First-principles data

formula & space group & method & CBM effective mass [m₀] \\
\hline
rhombohedral AlGa$_2$In$_2$P$_5$ & R3m, No. 160 & PBEsol & 0.10 \\